DFT results

ordered Hf0.75Zr0.25O2 (space group P-1) / DFT-r2SCAN / mean on site force constant (Hf): 376 N/m / mean on site force constant (Zr): 370 N/m / mean on site force constant (O): 227 N/m
VNiSi (space group Pnma) / DFT-r2SCAN / mean on site force constant (V): 167 N/m / mean on site force constant (Ni): 199 N/m / mean on site force constant (Si): 234 N/m
YAcO2Se (space group P4mm) / DFT-r2SCAN / mean on site force constant (Y): 230 N/m / mean on site force constant (Ac): 176 N/m / mean on site force constant (O): 146 N/m / mean on site force constant (Se): 81 N/m
Ba2Co(AsO4)2 (space group P-1) / r2SCAN+U / mean on site force constant (Ba): 89 N/m / mean on site force constant (Co): 186 N/m / mean on site force constant (As): 787 N/m / mean on site force constant (O): 238 N/m
CdBeS2 (space group Pmc21) / DFT-r2SCAN / mean on site force constant (Cd): 107 N/m / mean on site force constant (Be): 114 N/m / mean on site force constant (S): 151 N/m
AmOI (space group P4/nmm) / r2SCAN+rVV10 / mean on site force constant (Am): 165 N/m / mean on site force constant (O): 124 N/m / mean on site force constant (I): 50 N/m
CoCr2SeS3 (space group Imm2) / DFT-r2SCAN / mean on site force constant (Co): 136 N/m / mean on site force constant (Cr): 185 N/m / mean on site force constant (Se): 158 N/m / mean on site force constant (S): 150 N/m
Bi2NiO6 (space group Pnnm) / r2SCAN+U / mean on site force constant (Bi): 381 N/m / mean on site force constant (Ni): 226 N/m / mean on site force constant (O): 173 N/m